{"compound": "substitutional nitrogen impurity (N_O) in an amorphous oxide of In and Zn in the atomic ratio 1:2", "system": "at an O site originally bonded to Zn at 2.00 Å, In at 2.08 Å, Zn at 2.09 Å, In at 2.09 Å", "method": "HSE06 (relaxed in HSE06)", "remark": "a learned potential made the glass; not checked against measurements, and a related check on crystals missed; the RPA puts such levels lower in energy; one site in one model; may include the glass's own relaxation", "trap depth E_c − E_t (+/-) [eV]": 0.35}
{"compound": "the second intermediate in the aqueous cleavage of the Si-O bond of Si(OSiH3)3-OH (a cluster model of SiO2) by HF2⁻", "system": "3 further explicit waters, etchant at 1 mol/L, associative path; at this point: adduct", "method": "B3LYP-D4/C-PCM", "distance between the central Si and the leaving O [Å]": 1.808, "new-bond length d(Si–F) [Å]": 1.749, "angle between the newly formed bond and the leaving-group bond [degrees]": 178}